Relaxed structures from a DFT study of atomic Cl adsorbed on Si-terminated tetragonal WSi2(112) precovered with 14.5 O per nm²

They can include metastable forms and reference structures, such as a clean host or a free molecule. Learned potentials proposed many of the starting structures, and made any amorphous part.

A slab (O18Si60W24), relaxed in rev-vdW-DF2 with the first 48 atoms held:
102
Lattice="12.8777 0 0 -3.2607 9.6582 0 0 0 25" pbc="T T F"
Si 3.079 3.092 6
Si 9.518 3.092 6
Si -0.154 6.311 6
Si 6.285 6.311 6
Si 3.051 9.531 6
Si 9.49 9.531 6
Si 5.51 2.3 6.67
Si 11.949 2.3 6.67
Si 2.276 5.519 6.67
Si 8.715 5.519 6.67
Si -0.957 8.739 6.67
Si 5.482 8.739 6.67
W 1.479 1.485 7.322
W 7.918 1.485 7.322
W 4.685 4.705 7.322
W 11.124 4.705 7.322
W 1.451 7.924 7.322
W 7.89 7.924 7.322
Si 3.887 0.671 7.973
Si 10.326 0.671 7.973
Si 0.654 3.89 7.973
Si 7.093 3.89 7.973
Si 3.86 7.109 7.973
Si 10.299 7.109 7.973
Si 3.085 3.098 8.643
Si 9.524 3.098 8.643
Si -0.148 6.317 8.643
Si 6.29 6.317 8.643
Si 3.057 9.537 8.643
Si 9.496 9.537 8.643
W 5.493 2.283 9.294
W 11.932 2.283 9.294
W 2.26 5.503 9.294
W 8.699 5.503 9.294
W -0.973 8.722 9.294
W 5.465 8.722 9.294
Si 1.462 1.468 9.946
Si 7.901 1.468 9.946
Si 4.668 4.688 9.946
Si 11.107 4.688 9.946
Si 1.435 7.907 9.946
Si 7.874 7.907 9.946
Si 3.893 0.676 10.616
Si 10.332 0.676 10.616
Si 0.66 3.896 10.616
Si 7.099 3.896 10.616
Si 3.866 7.115 10.616
Si 10.304 7.115 10.616
W 3.071 3.091 11.229
W 9.526 3.09 11.204
W -0.146 6.309 11.204
W 6.277 6.31 11.229
W 3.06 9.529 11.204
W 9.482 9.53 11.229
Si 11.867 2.203 12.048
Si 5.478 2.322 12.049
Si 2.194 5.423 12.048
Si 8.683 5.542 12.049
Si 5.4 8.642 12.048
Si -0.989 8.761 12.049
Si 1.577 1.499 12.517
Si 8.034 1.529 12.55
Si 4.783 4.718 12.517
Si 11.239 4.748 12.55
Si 7.988 7.937 12.517
Si 1.567 7.968 12.55
W 10.264 0.621 13.223
W 3.981 0.654 13.182
W 0.592 3.841 13.223
W 7.186 3.874 13.182
W 3.798 7.06 13.223
W 10.392 7.093 13.182
O 5.917 0.596 14.515
O 9.122 3.815 14.516
O -0.549 7.035 14.515
O 0.016 2.853 14.881
O 3.222 6.072 14.881
O 6.428 9.29 14.88
Si 6.507 2.176 14.966
Si 3.772 2.339 15.003
Si 9.714 5.395 14.966
Si 6.979 5.559 15.004
Si 0.042 8.614 14.966
Si -2.693 8.779 15.002
Si 11.738 1.718 15.068
Si 9.317 2.222 15.082
Si 2.066 4.938 15.068
Si -0.354 5.442 15.081
Si 5.271 8.156 15.068
Si 2.852 8.661 15.081
O 12.44 0.29 15.522
O 2.766 3.509 15.522
O 5.973 6.728 15.523
O 7.883 1.907 15.861
O 5.155 2.592 15.873
O 11.09 5.126 15.861
O 8.362 5.811 15.874
O 1.418 8.347 15.861
O -1.31 9.029 15.874
O 10.587 2.209 16.161
O 0.915 5.429 16.161
O 4.121 8.648 16.16

A slab (O18Si60W24), relaxed in rev-vdW-DF2 with the first 48 atoms held:
102
Lattice="12.8777 0 0 -3.2607 9.6582 0 0 0 25" pbc="T T F"
Si 3.079 3.092 6
Si 9.518 3.092 6
Si -0.154 6.311 6
Si 6.285 6.311 6
Si 3.051 9.531 6
Si 9.49 9.531 6
Si 5.51 2.3 6.67
Si 11.949 2.3 6.67
Si 2.276 5.519 6.67
Si 8.715 5.519 6.67
Si -0.957 8.739 6.67
Si 5.482 8.739 6.67
W 1.479 1.485 7.322
W 7.918 1.485 7.322
W 4.685 4.705 7.322
W 11.124 4.705 7.322
W 1.451 7.924 7.322
W 7.89 7.924 7.322
Si 3.887 0.671 7.973
Si 10.326 0.671 7.973
Si 0.654 3.89 7.973
Si 7.093 3.89 7.973
Si 3.86 7.109 7.973
Si 10.299 7.109 7.973
Si 3.085 3.098 8.643
Si 9.524 3.098 8.643
Si -0.148 6.317 8.643
Si 6.29 6.317 8.643
Si 3.057 9.537 8.643
Si 9.496 9.537 8.643
W 5.493 2.283 9.294
W 11.932 2.283 9.294
W 2.26 5.503 9.294
W 8.699 5.503 9.294
W -0.973 8.722 9.294
W 5.465 8.722 9.294
Si 1.462 1.468 9.946
Si 7.901 1.468 9.946
Si 4.668 4.688 9.946
Si 11.107 4.688 9.946
Si 1.435 7.907 9.946
Si 7.874 7.907 9.946
Si 3.893 0.676 10.616
Si 10.332 0.676 10.616
Si 0.66 3.896 10.616
Si 7.099 3.896 10.616
Si 3.866 7.115 10.616
Si 10.304 7.115 10.616
W 9.514 3.093 11.186
W -0.156 6.33 11.181
W 6.292 6.313 11.247
W 3.062 9.522 11.194
W 3.083 3.09 11.291
W 9.494 9.56 11.265
Si 11.836 2.279 12.027
Si 2.159 5.469 11.966
Si 5.396 8.634 12.03
Si 5.508 2.289 12.07
Si 8.716 5.52 12.053
Si -0.972 8.784 12.078
Si 8.049 1.524 12.535
Si 4.874 4.66 12.515
Si 8.068 7.893 12.51
Si 1.582 7.953 12.549
Si 11.235 4.754 12.562
Si 1.577 1.474 12.812
W 0.605 3.9 13.087
W 4.05 0.624 13.223
W 10.272 0.595 13.168
W 7.242 3.844 13.19
W 3.802 6.98 13.24
W 10.438 7.073 13.187
O 0.671 2.044 14.35
O 6.087 0.547 14.519
O 9.258 3.838 14.487
O -0.43 6.973 14.489
O 3.233 5.886 14.735
Si 12.018 1.404 14.827
O 6.509 9.166 14.779
Si 6.74 2.108 15.011
Si 9.596 2.251 14.98
Si 2.125 4.647 15.001
Si 9.795 5.411 14.996
Si 7.044 5.487 15.038
Si 0.137 8.541 14.994
Si 3.979 2.261 15.13
Si -0.293 5.353 15.054
Si 5.352 8.056 15.052
Si -2.594 8.606 15.132
Si 2.946 8.617 15.09
O 6.019 6.636 15.562
O 12.502 0.063 15.684
O 3.017 3.432 15.707
O 8.182 1.887 15.829
O 11.046 2.308 15.85
O -1.724 5.178 15.909
O 8.426 5.777 15.895
O 1.526 8.291 15.879
O 5.401 2.479 15.959
O -1.195 8.891 15.956
O 1.002 5.241 16.098
O 4.23 8.587 16.152

A slab (ClO18Si60W24), relaxed in rev-vdW-DF2 with the first 48 atoms held:
103
Lattice="12.8777 0 0 -3.2607 9.6582 0 0 0 25" pbc="T T F"
Si 3.079 3.092 6
Si 9.518 3.092 6
Si -0.154 6.311 6
Si 6.285 6.311 6
Si 3.051 9.531 6
Si 9.49 9.531 6
Si 5.51 2.3 6.67
Si 11.949 2.3 6.67
Si 2.276 5.519 6.67
Si 8.715 5.519 6.67
Si -0.957 8.739 6.67
Si 5.482 8.739 6.67
W 1.479 1.485 7.322
W 7.918 1.485 7.322
W 4.685 4.705 7.322
W 11.124 4.705 7.322
W 1.451 7.924 7.322
W 7.89 7.924 7.322
Si 3.887 0.671 7.973
Si 10.326 0.671 7.973
Si 0.654 3.89 7.973
Si 7.093 3.89 7.973
Si 3.86 7.109 7.973
Si 10.299 7.109 7.973
Si 3.085 3.098 8.643
Si 9.524 3.098 8.643
Si -0.148 6.317 8.643
Si 6.29 6.317 8.643
Si 3.057 9.537 8.643
Si 9.496 9.537 8.643
W 5.493 2.283 9.294
W 11.932 2.283 9.294
W 2.26 5.503 9.294
W 8.699 5.503 9.294
W -0.973 8.722 9.294
W 5.465 8.722 9.294
Si 1.462 1.468 9.946
Si 7.901 1.468 9.946
Si 4.668 4.688 9.946
Si 11.107 4.688 9.946
Si 1.435 7.907 9.946
Si 7.874 7.907 9.946
Si 3.893 0.676 10.616
Si 10.332 0.676 10.616
Si 0.66 3.896 10.616
Si 7.099 3.896 10.616
Si 3.866 7.115 10.616
Si 10.304 7.115 10.616
W 3.078 3.084 11.223
W 9.525 3.091 11.199
W -0.151 6.313 11.184
W 6.28 6.31 11.231
W 3.064 9.524 11.205
W 9.484 9.556 11.252
Si 5.493 2.326 12.036
Si 2.176 5.409 12.046
Si 8.699 5.547 12.044
Si -0.977 8.755 12.035
Si 11.852 2.262 12.08
Si 5.389 8.632 12.058
Si 1.644 1.467 12.54
Si 4.786 4.728 12.534
Si 11.262 4.738 12.544
Si 7.999 7.941 12.523
Si 1.565 7.952 12.55
Si 8.029 1.537 12.551
W 3.999 0.636 13.151
W 10.255 0.628 13.217
W 0.604 3.776 13.231
W 7.194 3.891 13.174
W 3.774 7.056 13.248
W 10.408 7.091 13.179
O 5.887 0.642 14.545
O 9.13 3.821 14.514
O -0.513 7.03 14.499
Si 3.685 2.401 14.816
O -0.002 2.801 14.883
O 3.245 6.14 14.941
O 6.42 9.307 14.871
Si 6.447 2.238 14.95
Si -0.285 5.414 15.011
Si 9.763 5.387 14.967
Si 7.025 5.588 15.003
Si 0.049 8.609 14.952
Si -2.7 8.778 14.998
Si 11.703 1.696 15.09
Si 9.274 2.228 15.09
O 2.585 3.612 15.065
Si 5.277 8.159 15.061
Si 2.849 8.7 15.073
O 12.413 0.263 15.539
O 6.022 6.757 15.534
O 5.023 2.72 15.741
O -1.723 5.113 15.827
O -1.307 9.037 15.85
O 7.817 1.964 15.866
Si 2.499 5.075 15.898
O 8.411 5.82 15.876
O 1.421 8.363 15.864
O 0.93 5.422 16.146
O 4.127 8.668 16.147
O 10.539 2.181 16.176
Cl 3.435 4.93 17.683

A slab (ClO18Si60W24), relaxed in rev-vdW-DF2 with the first 48 atoms held:
103
Lattice="12.8777 0 0 -3.2607 9.6582 0 0 0 25" pbc="T T F"
Si 3.079 3.092 6
Si 9.518 3.092 6
Si -0.154 6.311 6
Si 6.285 6.311 6
Si 3.051 9.531 6
Si 9.49 9.531 6
Si 5.51 2.3 6.67
Si 11.949 2.3 6.67
Si 2.276 5.519 6.67
Si 8.715 5.519 6.67
Si -0.957 8.739 6.67
Si 5.482 8.739 6.67
W 1.479 1.485 7.322
W 7.918 1.485 7.322
W 4.685 4.705 7.322
W 11.124 4.705 7.322
W 1.451 7.924 7.322
W 7.89 7.924 7.322
Si 3.887 0.671 7.973
Si 10.326 0.671 7.973
Si 0.654 3.89 7.973
Si 7.093 3.89 7.973
Si 3.86 7.109 7.973
Si 10.299 7.109 7.973
Si 3.085 3.098 8.643
Si 9.524 3.098 8.643
Si -0.148 6.317 8.643
Si 6.29 6.317 8.643
Si 3.057 9.537 8.643
Si 9.496 9.537 8.643
W 5.493 2.283 9.294
W 11.932 2.283 9.294
W 2.26 5.503 9.294
W 8.699 5.503 9.294
W -0.973 8.722 9.294
W 5.465 8.722 9.294
Si 1.462 1.468 9.946
Si 7.901 1.468 9.946
Si 4.668 4.688 9.946
Si 11.107 4.688 9.946
Si 1.435 7.907 9.946
Si 7.874 7.907 9.946
Si 3.893 0.676 10.616
Si 10.332 0.676 10.616
Si 0.66 3.896 10.616
Si 7.099 3.896 10.616
Si 3.866 7.115 10.616
Si 10.304 7.115 10.616
W 9.524 3.088 11.174
W -0.155 6.309 11.178
W 6.288 6.344 11.209
W 3.05 9.525 11.176
W 3.083 3.122 11.268
W 9.52 9.538 11.265
Si 8.816 5.476 11.935
Si 11.823 2.25 12.049
Si 5.534 2.325 12.024
Si 2.137 5.456 12.084
Si -0.955 8.702 12.087
Si 5.304 8.656 12.171
Si 1.71 1.398 12.521
Si 7.961 1.578 12.549
Si 1.589 7.931 12.535
Si 7.815 8.113 12.537
Si 4.919 4.696 12.561
Si 11.275 4.726 12.58
W 7.259 3.96 13.147
W 4.053 0.627 13.158
W 10.158 0.687 13.19
W 0.595 3.697 13.255
W 3.775 6.97 13.265
W 10.476 7.054 13.298
O 8.398 7.309 13.912
O 5.987 0.734 14.473
O -0.345 6.996 14.521
O 9.291 3.793 14.554
O 0.001 2.585 14.747
Si 7.42 6.049 14.718
Si 3.736 2.374 14.849
Si 5.88 8.724 14.84
Si 3.073 8.798 14.931
Si 6.51 2.355 14.972
O 3.427 6.082 14.96
Si 0.287 8.571 14.995
Si 11.734 1.382 15.059
Si 9.322 2.181 15.117
O 2.637 3.575 15.133
Si 9.94 5.291 15.102
Si -0.142 5.383 15.057
O 6.244 7.138 15.194
Si -2.425 8.74 15.189
O 12.66 0.171 15.768
O 5.066 2.729 15.763
O 1.717 8.389 15.838
O 4.504 8.927 15.767
O 7.847 2.086 15.92
Si 2.643 5.05 15.94
O -1.534 5.053 15.935
O 8.584 5.825 15.918
O -1.003 8.98 15.991
O 10.628 2.031 16.155
O 1.084 5.441 16.171
Cl 3.574 4.931 17.724

A slab (O18Si60W24), relaxed in rev-vdW-DF2 with the first 48 atoms held:
102
Lattice="12.8777 0 0 -3.2607 9.6582 0 0 0 25" pbc="T T F"
Si 3.079 3.092 6
Si 9.518 3.092 6
Si -0.154 6.311 6
Si 6.285 6.311 6
Si 3.051 9.531 6
Si 9.49 9.531 6
Si 5.51 2.3 6.67
Si 11.949 2.3 6.67
Si 2.276 5.519 6.67
Si 8.715 5.519 6.67
Si -0.957 8.739 6.67
Si 5.482 8.739 6.67
W 1.479 1.485 7.322
W 7.918 1.485 7.322
W 4.685 4.705 7.322
W 11.124 4.705 7.322
W 1.451 7.924 7.322
W 7.89 7.924 7.322
Si 3.887 0.671 7.973
Si 10.326 0.671 7.973
Si 0.654 3.89 7.973
Si 7.093 3.89 7.973
Si 3.86 7.109 7.973
Si 10.299 7.109 7.973
Si 3.085 3.098 8.643
Si 9.524 3.098 8.643
Si -0.148 6.317 8.643
Si 6.29 6.317 8.643
Si 3.057 9.537 8.643
Si 9.496 9.537 8.643
W 5.493 2.283 9.294
W 11.932 2.283 9.294
W 2.26 5.503 9.294
W 8.699 5.503 9.294
W -0.973 8.722 9.294
W 5.465 8.722 9.294
Si 1.462 1.468 9.946
Si 7.901 1.468 9.946
Si 4.668 4.688 9.946
Si 11.107 4.688 9.946
Si 1.435 7.907 9.946
Si 7.874 7.907 9.946
Si 3.893 0.676 10.616
Si 10.332 0.676 10.616
Si 0.66 3.896 10.616
Si 7.099 3.896 10.616
Si 3.866 7.115 10.616
Si 10.304 7.115 10.616
W 3.077 3.092 11.229
W 9.525 3.09 11.198
W -0.15 6.312 11.185
W 6.285 6.312 11.234
W 3.064 9.528 11.199
W 9.488 9.555 11.251
Si 5.495 2.326 12.038
Si 8.705 5.541 12.047
Si 5.386 8.639 12.037
Si -0.972 8.748 12.037
Si 11.85 2.255 12.087
Si 2.164 5.409 12.059
Si 1.644 1.458 12.53
Si 4.811 4.728 12.534
Si 11.269 4.731 12.547
Si 8.012 7.935 12.521
Si 1.565 7.962 12.545
Si 8.03 1.535 12.553
W 3.997 0.638 13.149
W 10.249 0.614 13.221
W 0.605 3.76 13.241
W 7.199 3.888 13.178
W 3.761 7.066 13.242
W 10.415 7.082 13.181
O 5.886 0.649 14.545
O 9.137 3.811 14.515
O -0.505 7.026 14.511
Si 3.669 2.407 14.817
O 3.113 6.085 14.804
O 6.418 9.255 14.842
O -0.008 2.781 14.883
Si 6.439 2.243 14.958
Si -0.266 5.413 15.043
Si 9.771 5.376 14.971
Si 7.028 5.57 15.028
Si 5.277 8.101 15.049
Si 0.047 8.61 14.956
Si -2.703 8.767 15.001
Si 11.695 1.679 15.093
Si 9.266 2.219 15.093
O 2.556 3.595 15.057
Si 2.841 8.705 15.066
O 12.401 0.245 15.54
O 6.022 6.721 15.592
O 5.01 2.721 15.747
O -1.718 5.106 15.834
O 7.809 1.964 15.873
O 8.422 5.804 15.885
O 1.418 8.378 15.87
O -1.311 9.039 15.85
Si 2.559 5.074 15.988
O 4.126 8.638 16.128
O 10.533 2.166 16.178
O 0.944 5.388 16.171
